Computed values

r²SCAN gives Ru diffusion along the coincidence interface of Cu(111) with β-Si3N4(0001) (matched at 9:1 surface cells, rotated by 0°, Si3N4 strained by -0.3% and -0.3%) (remark: this method missed its lab check; an idealized interface; may depend on the cell's width) an activation energy in the easiest direction minus the bulk value of -0.02 eV and a ΔQ + E_seg for the direction of lowest activation energy, with ΔQ = Qgb − Q_bulk of -0.45 eV.
r²SCAN predicts that S diffusion along the Σ13 (320)[001] symmetric tilt grain boundary in fcc Cu (remark: this method missed its lab check; may depend on the cell's width) has an activation energy in the easiest direction minus the bulk value of -0.63 eV and a ΔQ + E_seg for the direction of lowest activation energy, with ΔQ = Qgb − Q_bulk of -1.51 eV.